Computed values

1. GaIrFe in P6̄2m: PET-OMat-S (machine-learned potential) (remark: without LO-TO splitting) highest optical phonon frequency at Γ 240 cm⁻¹
2. ZrSnBr₆ in C2/m: MACE-MPA-0+D3(BJ) (machine-learned potential) (remark: without LO-TO splitting) highest optical phonon frequency at Γ 215 cm⁻¹